When the reaction RuO4 → RuO3* + O* at a full inhibitor layer of 1-hexyne (bound by BuCCH → C6H9* + ½ H2; 5.6 per nm²), less one molecule per cell, on bare TiN(100) (1.78 nm² cell) is calculated with r2SCAN+rVV10 (remark: not checked against measurements; a surface atom is drawn up, over an unknown barrier; its electronic state is in doubt; other bonds change too; the inhibitors move aside, over an unknown barrier), the reaction energy with the products still adsorbed, referenced to the separated reactants is -6.59 eV.